DFT results

Q: What does HSE06 hybrid DFT give for InNbO8P2 in C2/m?
A: The strong-absorption onset (α = 10 μm⁻¹) is 4.841 eV, the reflectivity R(λ = 589 nm) is 8.234 %, the n(589 nm) is 1.805, the imaginary refractive index (589 nm) is 0.000, the n(193 nm) is 1.889 and the imaginary refractive index (193 nm) is 1.144.